DFT results

Compound & System & Theory & Remark & ΔE$_{VBM}$ (doped minus undoped, host cores aligned) [eV] & Spectral weight P$_{Km}$(k) of the valence band edge state [%] & Ti share of the VB edge [%] & ΔE$_C$ on doping (host-core aligned) [eV] & Bloch character retained by the conduction band edge [%] & Proportion of the CBM wavefunction residing on Ti [%] \\
\hline
Zn$_2$SnO$_4$ (P$_{4122}$) doped with 1.5×10^21 cm^-3 Ti on Zn sites (6.25% substitution) & ordered array of neutral impurities, 6 nearest-neighbor O, pure host's r2SCAN lattice, local symmetry 2, spin-orbit coupling neglected & HSE06 on r2SCAN geometries & not checked against measurements & -0.090 & 86 & 0.2 & -0.147 & 97 & 1.6 \\